LAK on r2SCAN geometries gives an H atom (neighbours Zn at 1.72 Å (which has 3 O), Zn at 1.81 Å (4 O); nearest O at 2.46 and 2.49 Å; H at 2.21 Å) with the most spin in its sphere at an O vacancy holding two H (charge +1; as two H on metals; the missing O was bonded to 1 Ga and 3 Zn; nearest metals Zn at 1.8 Å, Zn at 1.9 Å, Zn at 2.6 Å, Ga at 3.1 Å and In at 3.4 Å) in amorphous InGaZnO4 (a-InGaZnO4) (remark: a learned potential made the glass; the structure isn't a minimum in HSE06; this form is never the stable one in HSE06) a s-projected atomic spin population (PAW sphere) of 0.182 electrons.